First-principles data

A neutral In atom on Si's site in clean Si(001)-2×1, strained by −3.0% in its plane (2.22 nm² cell) was studied in RPBE//r²SCAN+rVV10 (remark: r2SCAN+rVV10 missed its lab check; includes a rearrangement of the surface; may include the trapping of the dopant's carrier), where its energy change on moving the atom from the ninth to the fourth layer, beneath a dimer row equals -0.27 eV.